First-principles data

- TaMoPt2Al4 (space group Pmmm): DFT (PBEsol) formation enthalpy -0.48 eV atom⁻¹
- rhombohedral Cd₇STe₆ (space group No. 166): DFT (PBEsol) arithmetic mean of the Voigt and Reuss shear moduli 23.19 GPa, Young's modulus (Voigt–Reuss–Hill average) 61.54 GPa, C11 86.76 GPa, C12 44.04 GPa, C13 46.63 GPa, C33 84.81 GPa
- tetragonal MoPtAl₂ (space group No. 123): hybrid DFT (HSE06) (remark: without LO-TO splitting) ω_max(Γ) 345 1/cm
- rhombohedral MgHfP₂ (space group No. 166): hybrid DFT (HSE06) mean atomic volume 18.7 Å^3/atom